crystal & system & method & remark & formation energy from bulk corundum (α, R-3c) and free H2O molecules at 0 K [meV per cation] & ΔE_bulk of the parent phase relative to α (corundum, R-3c) [meV per cation] \\
\hline
6-cation-layer free-standing (-201) slab of C2/m θ-Al2O3 & 2×1 slab supercell, top and bottom each binding 4 H2O per 41 Å² cell, (hkl) in the 11.8 × 2.9 × 5.6 Å setting & PBEsol on r2SCAN+rVV10 geometries & not checked against measurements & -98.9 & 94.7 \\